Task: estimate the r2SCAN+rVV10 result for anatase-type TiO$_{2}$ with Ti-site co-doping by 1 Be and 2 Sb per 16 formula units (most favorable arrangement found, P1 symmetry, no external stress) (remark: not checked against measurements).
Answer: mean bond length of Sb 1.965 Å, effective coordination number of Sb 6, mean bond length of Ti 1.943 Å, effective coordination number of Ti 5.8, mean bond length of Be 1.566 Å and effective coordination number of Be 3